Lu2AgTaO6 in R3 by r2SCANh → ΔE$_f$ -3.06 eV per atom
RuAsTe in #14 by r2SCAN → ΔE$_f$ -0.34 eV per atom